Simulation summary

Calculations on Al4Ni5W (space group P4/mmm, #123) with HSE yield a volume per atom of 11.9 Å³ per atom. With GGA-PBEsol, we obtain for Ga2In2N2AsSb (space group C2, #5) a volume per atom of 19.5 Å³ per atom.